DFT results

| compound | symmetry | theory | formation energy [eV per atom] |
|---|---|---|---|
| orthorhombic Co2ThGeC | Cmcm | r²SCAN | -0.38 |